First-principles data

With B3LYP, we obtain for tetragonal ordered Sc$_{0.25}$Ga$_{0.25}$Al$_{0.5}$N (P$\bar{4}$2m, no. 111) (ε$_{biax}$ = -1.6% in the (001) plane) a calculated band-gap energy of 4.87 eV.
In experiments on ZrO2 (phase not stated), the band gap is 5.8 eV (gate oxide). Calculations on rutile-type ZrO$_{2}$ (P4$_{2}$/mnm, no. 136) with GW (G0W0@PBEsol) yield a calculated band-gap energy of 5.09 eV.
With r²SCAN+SOC, we obtain for orthorhombic VW$_{3}$ (Cmmm, no. 65) (ε$_{biax}$ = +2.4% in the (010) plane) a calculated band-gap energy of 0.00 eV.
With WC, we obtain for tetragonal FePdCo$_{2}$ (I4/mmm, no. 139) (ε$_{biax}$ = +2.4% in the (001) plane) a calculated band-gap energy of 0.00 eV.
With GGA-PBE, we obtain for ScInAlN3 (P3m1) (-2.25% biaxial strain in the (10-10) plane) a calculated band-gap energy of 1.69 eV.
With HSE03, we obtain for TiSi2O6 (C2) a calculated band-gap energy of 5.55 eV.
Calculations on CaAgAs (P63/mmc) (+1% uniaxial strain along [11-20]) with r²SCAN yield a calculated band-gap energy of 0.00 eV.
With GGA-PBEsol, we obtain for AlBAs2 (R3m) a calculated band-gap energy of 0.35 eV.